First-principles data

With PBE, we obtain for a neutral Cr-on-P antisite (next to 1 Nb, 8 P and 5 W) in NbW2CrP2 (P4mm) (24-atom cell) a DOS within ~0.4 eV of E_F of 0.611 states/eV per atom, a spin polarization near the Fermi level of 6.06 %, a total spin magnetic moment of the cell of 2.32 Bohr magnetons and a largest local magnetic moment (spin contribution) of 2.099 Bohr magnetons. With r2SCAN, we obtain for tetragonal PtNiSi2 (P4mm) (remark: doubtful: the average over energy may be far from the value at the Fermi level itself, and can even change the other way) a DOS within ~0.4 eV of E_F of 0.227 states/eV per atom. With PBEsol, we obtain for rhombohedral InAlPSb (R3m) a DOS within ~0.4 eV of E_F of 0.106 states/eV per atom. With PBEsol, we obtain for V substituting for Ti in Ti2CN (R-3m) (1 in 14) a DOS within ~0.4 eV of E_F of 0.331 states/eV per atom. Calculations on In substituting for Ag in RuNiAgAl2 (I4mm) (1 in 5) with PBEsol yield a DOS within ~0.4 eV of E_F of 0.363 states/eV per atom. With r2SCAN, we obtain for a neutral Ga vacancy (V_Ga) (site 4 of 4) in monoclinic NaLiGa8 (C2/m) (30-atom cell) a DOS within ~0.4 eV of E_F of 0.258 states/eV per atom. Calculations on MoAl5 (P6322) with SCAN yield a DOS within ~0.4 eV of E_F of 0.194 states/eV per atom. With PBEsol, we obtain for YMo4N5 (P4/mmm) a DOS within ~0.4 eV of E_F of 0.609 states/eV per atom. Calculations on the (100) surface plane of orthorhombic PtNiGe2 (Pmn2_1) (7.2 Å film) with rev-vdW-DF2 yield a DOS within ~0.4 eV of E_F of 0.520 states/eV per atom. Calculations on Sb replacing Ta (Sb_Ta) in hexagonal TaMoS4 (P-6m2) (25% Sb) with LDA yield a DOS within ~0.4 eV of E_F of 0.219 states/eV per atom. Calculations on rhombohedral tetraindium tritelluride (R-3m) with PBEsol yield a DOS within ~0.4 eV of E_F of 0.419 states/eV per atom. With LDA, we obtain for rhombohedral Ga4AsSb3 (R3m) (remark: doubtful) a DOS within ~0.4 eV of E_F of 0.045 states/eV per atom. With r2SCAN, we obtain for Ge replacing As (Ge_As) (next to 4 Al) in trigonal GaAl5N3As3 (P3m1) (1 in 12) a DOS within ~0.4 eV of E_F of 0.090 states/eV per atom. Calculations on Sn substituting for Al (next to 8 Al and 4 Cu) in CuAl3 (C2/m) (1 in 27) with r2SCAN yield a DOS within ~0.4 eV of E_F of 0.323 states/eV per atom. With PBE+SOC, we obtain for P replacing C (P_C) (site 2 of 2) in tetragonal Si4C3Ge (P-4m2) (1 in 12) (remark: doubtful) a DOS within ~0.4 eV of E_F of 0.180 states/eV per atom. With PBEsol, we obtain for tetragonal PbCd2Sn2S5 (I4/mmm) a DOS within ~0.4 eV of E_F of 0.064 states/eV per atom. Calculations on Sn substituting for Sb (site 1 of 2) in PtGeSb2Te5 (P3m1) (25% Sn) with LDA yield a DOS within ~0.4 eV of E_F of 0.461 states/eV per atom. With LDA, we obtain for S replacing Se (S_Se) (site 3 of 3) in trigonal Hf2Se3Te (P3m1) (1 in 12) a DOS within ~0.4 eV of E_F of 0.174 states/eV per atom. With WC, we obtain for Al2InB3Sb3As3 (Cm) a DOS within ~0.4 eV of E_F of 0.103 states/eV per atom. Calculations on Ga replacing Si (Ga_Si) (site 3 of 3) in orthorhombic Ti3MoSi3Ge (Pmm2) (under -2.4% of biaxial strain in the (001) plane (on the ordered crystal's own axes), 16.7% Ga) with r2SCAN yield a DOS within ~0.4 eV of E_F of 0.580 states/eV per atom. Calculations on Pb replacing In (Pb_In) (11-fold site) in trigonal Ni2In3 (P-3m1) (1 in 18) with PBEsol yield a DOS within ~0.4 eV of E_F of 0.339 states/eV per atom. With r2SCAN, we obtain for a neutral C vacancy (V_C) in trigonal Ge7C (P3m1) (32-atom cell) a DOS within ~0.4 eV of E_F of 0.149 states/eV per atom. With AM05, we obtain for Zn replacing Ni (Zn_Ni) (site 2 of 2) in orthorhombic CoNi4Si10 (Immm) (1 in 8) a DOS within ~0.4 eV of E_F of 0.284 states/eV per atom. With PBEsol, we obtain for WO2 (Cmcm) a DOS within ~0.4 eV of E_F of 0.775 states/eV per atom. Calculations on Ga replacing Cd (Ga_Cd) in cubic Na2CdPb (F-43m) (1 in 8) with r2SCAN yield a DOS within ~0.4 eV of E_F of 0.192 states/eV per atom. Calculations on a neutral Hf vacancy (V_Hf) (next to 2 Hf, 10 Si and 2 Ta) in orthorhombic Hf3TaSi8 (C222) (24-atom cell) with LDA yield a DOS within ~0.4 eV of E_F of 0.348 states/eV per atom. Calculations on neutral Ni on the Pd site (Ni_Pd) in tetragonal PdNiGe (P4/nmm) (24-atom cell) with PBEsol yield a DOS within ~0.4 eV of E_F of 0.228 states/eV per atom. Calculations on ZrNbN2 (P-6m2) with SCAN yield a DOS within ~0.4 eV of E_F of 0.379 states/eV per atom. Calculations on a neutral Nb vacancy (V_Nb) (next to 6 Te) in hexagonal NbSeTe (P-6m2) (24-atom cell) with PBE+D3(BJ) yield a DOS within ~0.4 eV of E_F of 0.621 states/eV per atom. Calculations on Zr replacing Hf (Zr_Hf) in tetragonal HfNbO4 (P-4m2) (1 in 4) with PBEsol (remark: doubtful) yield a DOS within ~0.4 eV of E_F of 0.512 states/eV per atom. With PBEsol, we obtain for monoclinic Ni4SiGe3 (Pm) a DOS within ~0.4 eV of E_F of 0.323 states/eV per atom. With r2SCAN+D3(BJ), we obtain for cubic AgAu7 (Fm-3m) a DOS within ~0.4 eV of E_F of 0.271 states/eV per atom.